Computed values

- RaN2 (space group C2/c), under biaxial strain of +0.75% in the (010) plane: TPSS D(E) averaged from about 0.2 eV below to about 0.2 eV above EF 0.581 states/eV per atom
- CsZnInCl6 (space group P312): PBEsol (remark: without LO-TO splitting) highest Γ-point phonon frequency 272 cm⁻¹
- Cu2InAlO4 (space group P2/m), (100) plane strained biaxially by +1%, remaining dimensions unchanged: HSE06 calculated lowest direct band-gap energy E_dir 2.097 eV
- CuGa2Te4 (space group I-42m), started as Fmm2: rMS-RPBEl cell volume per atom 29.8 Å^3/atom
- Pd3Al (space group Fm-3m): MEAM (force field) cell volume per atom 13.7 Å^3/atom
- Co2Pt2Ni3 (space group R-3m): PBEsol D(E) averaged from about 0.2 eV below to about 0.2 eV above EF 1.280 states/eV per atom, spin polarization near the Fermi level -72.64 %, Voigt–Reuss–Hill shear modulus 115.4 GPa, Young's modulus (Voigt–Reuss–Hill average) 299.1 GPa, elastic tensor component C11 444.2 GPa, elastic tensor component C12 172.3 GPa
- C4H5BrAtN3 (space group P-1): TASK calculated lowest direct band-gap energy E_dir 2.214 eV
- HfSn3S6Se2 (space group P3m1): r²SCAN+rVV10 (remark: doubtful: it includes the strain energy of another functional's geometry) ΔEf -0.87 eV atom⁻¹